Simulation summary

crystal & space group & case & functional & remark & result \\
\hline
Cd$_3$ZnSe$_3$Te & Cm & -1.5% uniaxial strain parallel to [100] & Stillinger-Weber (force field) & without LO-TO splitting & highest optical phonon frequency at Γ 298 cm^-1 \\
N$_2$H$_8$AtCl & F-43m & at 6 GPa & r2SCAN & - & lattice constant a 7.840 Å; mass density 3.880 g/cm^3; nearest-neighbor distance averaged over all atoms 1.253 Å; d$_{min}$(H–first shell) 1.030 Å; distance from H to its farthest first-shell neighbor 1.032 Å; relative change in volume ΔV/V$_0$ -18.02 % \\
TaS$_2$F & Imma & - & mBEEF & - & E$_{form}$ -1.3 eV atom⁻¹ \\
MoSi$_2$C$_3$ & P3m1 & - & PET-OMat-S (machine-learned potential) & without LO-TO splitting & highest optical phonon frequency at Γ 772 cm^-1 \\